formula & symmetry & system & theory & remark & result & measured \\
\hline
Mn2Pd3 & I4/mmm & (101) surface, 9.0 Å film & MACE-MPA-0 (machine-learned potential) & not the ground state & surface energy 1.67 J/m2 & - \\
Y5Cu4Ga & P4/mmm & (110) slab, thickness t = 7.3 Å & GGA-PBEsol & - & surface energy 1.23 J/m2 & - \\
Na2LaYTe2S2 & P2/m & - & B1WC & - & calculated band gap 2.22 eV & - \\
Ti2Ni2Zn3 & R-3m & - & r²SCAN & - & volume 13.8 Å³/atom & - \\
Rb2NiBr5 & I4mm & Cs substituting for Rb, 1 in 8 & HSE & doubtful & calculated widest gap near the Fermi level 1.072 eV & - \\
Cu2GeTe3 & Cc & Bi on the Ge site, 1/6 substitution & PET-OMat-S (machine-learned potential) & - & substitution energy 0.34 eV & - \\
MgIn3Sn2 & - & (010) slab, ~14 Å thick, indexed on the ordered crystal's axes, outermost Sn replaced by Ga & TM & - & work function 4.14 eV & - \\
SrSc4Ni5 & P4/mmm & (110) surface, 9.0 Å film & HSE12 & - & calculated band gap 0.00 eV & - \\
Ti4AlN3 & P63/mmc & S substituting for N (site 2 of 2), 4.17% S & HSE & - & calculated gap between filled and empty levels 0.000 eV & - \\
BaSbO3 & C2/m & - & r²SCAN & - & density 6.705 g/cm³; mean distance to the nearest neighbour 2.196 Å; lattice constant a 10.37 Å; lattice constant b 5.986 Å; lattice constant c 6.005 Å; β of the conventional cell 125.3 ° & - \\
Ga5Al3P5As3 & P1 & neutral Ga vacancy (site 2 of 5), 32-atom cell, from the pure elements & DFT-LDA & doubtful: it includes the strain energy of another functional's geometry & defect formation energy 2.79 eV & - \\
Pb3SnS4 & P2_1/m & - & HSE & - & volume 26.7 Å³/atom & - \\
SrPd2In & P6_3/mmc & neutral Sr vacancy, 32-atom supercell, elemental reference states & HSE & doubtful: it includes the strain energy of another functional's geometry & defect formation energy 3.41 eV & - \\
Ta2Mn3Ni & P6_3/mmc & - & HSE & - & calculated band gap 0.00 eV & - \\
CoI3 & R-3 & sheet, 2 layers & rVV10 & doubtful & hole mass (harmonic mean over directions) 2.414 m_e & - \\
Ta2Co3Cu3 & Cm & (010) surface, 9.0 Å film & r²SCAN & - & work function 4.50 eV & - \\
MoSSe & Pnnm & - & r2SCAN+rVV10 & doubtful: it includes the strain energy of another functional's geometry & energy of formation -0.90 eV/atom & - \\
Ba2YS3 & C2/m & - & r²SCAN & - & energy of formation -2.36 eV/atom & - \\
Cr6AlP & Pm-3 & Cl on the P site, 1/4 substitution & GGA-PBEsol & - & density of states within about 0.4 eV of the Fermi level 0.766 states/eV per atom & - \\
In4BiTe3 & I4/mmm & neutral In vacancy (next to 1 Bi and 5 Te), 32-atom supercell, elemental reference states & r²SCAN & - & defect formation energy 0.62 eV & - \\
SnGe2Si2 & P1 & - & PET-OMat-S (machine-learned potential) & - & energy of formation 0.08 eV/atom & - \\
FeCu4Se3S & Cm & - & PBEsol+DMFT & doubtful: differences from other cells or methods may come from unequal k-meshes, smearings or other settings & largest lasting moment of a d shell in the paramagnet 2.804 μB; largest instantaneous moment of a d shell 2.971 μB & - \\
SrCu2Se2 & P-3m1 & (11-20) surface, 10.3 Å film & HSE & - & mean distance to the nearest neighbour 2.557 Å; distance between the film's outermost nuclei 8.550 Å; shortest distance between two atoms 2.376 Å & - \\
Ca3N2 & P-3m1 & - & HSE & - & energy of formation -0.65 eV/atom & Ca3N2 (pseudo-hexagonal): formation enthalpy = -0.9106 eV/atom (298 K) \\